tetragonal NbVCo$_{2}$ (space group P4/mmm), (110) slab, 3.9 Å film | DFT-r2SCAN (remark: doubtful) | work function 4.24 eV
orthorhombic W$_{2}$Si (space group Fddd), (010) slab, 8.4 Å film | N12 | work function 4.06 eV
SrPd2Bi (space group Pna21), (010) surface, 9.7 Å film | MS1 | work function 3.49 eV
monoclinic TaNbMoP$_{3}$ (space group Cm), (010) slab, 4.9 Å film | DFT-r2SCAN | work function 4.36 eV
monoclinic TiV$_{5}$ (space group C2/m), (110) slab, 10.9 Å film | HSEsol | work function 3.90 eV
tetragonal Ir$_{5}$Rh$_{4}$ (space group I4/mmm), (001) slab, 5.7 Å film | OFR2 | work function 5.12 eV
trigonal Zr$_{6}$CO$_{2}$ (space group P$\bar{3}$1m), (10$\bar{1}$0) slab, 19.5 Å film | N12 | work function 2.83 eV
monoclinic Sc$_{2}$Al$_{3}$Ge$_{2}$ (space group C2/m), (100) slab, 14.4 Å film | DFT-r2SCAN | work function 4.02 eV
LuCd, film with its surfaces parallel to the (110) planes, about 13 Å thick, with Pd for the outermost Cd | WC | work function 2.89 eV
rhombohedral Ca$_{2}$BiSb (space group R3m), (11$\bar{2}$0) slab, 7.3 Å film | DFT-PBEsol | work function 3.61 eV
cubic NbRhSb (space group F$\bar{4}$3m), (110) slab, 6.5 Å film | DFT-r2SCAN | work function 4.39 eV
orthorhombic Pt$_{5}$Zn$_{2}$Al (space group Pbam), (100) slab, 5.4 Å film | DFT-r2SCAN | work function 4.85 eV
Sc$_{4}$FeGa, film with its surfaces parallel to the (010) planes, about 12 Å thick (on the ordered crystal's own axes), with Hf for the outermost Sc | MS-PBEl | work function 3.53 eV
monoclinic Zr$_{2}$TaS$_{6}$ (space group C2/m), 2D form, 2 layers | TM | work function 5.27 eV
tetragonal TaCo$_{8}$ (space group I4/mmm), (101) slab, 9.6 Å film | DFT (LDA) | work function 4.48 eV
orthorhombic magnesium tetraboride (MgB$_{4}$) (space group Pnma), (001) slab, 11.1 Å film | TPSS (remark: doubtful) | work function 3.61 eV
orthorhombic TaMoSi (space group Ima2), (010) slab, 12.0 Å film | DFT-r2SCAN | work function 3.86 eV
rhombohedral Mn$_{2}$SSe$_{2}$ (space group R$\bar{3}$m), 2D form, 2 layers | r²SCAN+rVV10 | work function 5.66 eV
cubic Rh$_{3}$Ga (space group Pm$\bar{3}$m), (111) slab, 13.1 Å film | DFT-PBEsol | work function 5.04 eV
Ca2Pd6Si (space group R-3m), (0001) surface, 10.1 Å film | DFT-HSE06 | work function 4.37 eV
hexagonal Y$_{3}$PdIn$_{2}$Al$_{3}$ (space group P$\bar{6}$2m), (10$\bar{1}$0) slab, 12.3 Å film | DFT-HSE06 | work function 3.53 eV
orthorhombic SrPtIn (space group Pnma), (010) slab, 4.5 Å film | DFT-PBEsol | work function 2.33 eV
rhombohedral W$_{7}$Cr$_{6}$ (space group R$\bar{3}$m), (10$\bar{1}$1) slab, 4.1 Å film | HISS (remark: doubtful) | work function 4.44 eV
monoclinic Ru$_{4}$Ni$_{3}$ (space group C2/m), (001) slab, 7.6 Å film | DFT-PBEsol | work function 4.86 eV